DFT results

We ran r²SCAN on a film of W on HfO2 (remark: a learned potential made the glass) and found that its work function of the separated electrode is 4.31 eV and its W_sep (unrelaxed) is 3.08 J/m². We ran r²SCAN+rVV10 with HSE06 band edges on R-3c LaAlO3(0001) on Pmc21 AlGaN2(010) [wurtzite (10-10)] and found that its valence band offset E_v(LaAlO3) − E_v(AlGaN2) is -1.44 eV and its conduction band offset E_c(LaAlO3) − E_c(AlGaN2) is -0.582 eV. When the InP–In0.5625Al0.1875Ga0.25As heterointerface on a (001) InP substrate is calculated with HSE06 + SOC, the conduction band offset E_c(In0.5625Al0.1875Ga0.25As) − E_c(InP) is -0.151 eV, the valence band offset E_v(InP) − E_v(In0.5625Al0.1875Ga0.25As) is -0.351 eV, the calculated band gap E_g of InP is 1.38 eV and the calculated band gap E_g of In0.5625Al0.1875Ga0.25As is 0.882 eV. We ran r²SCAN on Ti2SbP (P63/mmc) and found that its rigidity modulus is 77 GPa and its Young modulus is 190 GPa.